DFT results

Calculations on vanadium nickel silicide (VNiSi) (P6_3/mmc) with HSE (remark: without LO-TO splitting) yield a maximum zone-center phonon frequency (no LO-TO splitting) of 410 cm⁻¹.
With HSE, we obtain for molybdenum cobalt boride (MoCo3B2) (P6/mmm) (remark: without LO-TO splitting) a maximum zone-center phonon frequency (no LO-TO splitting) of 776 cm⁻¹.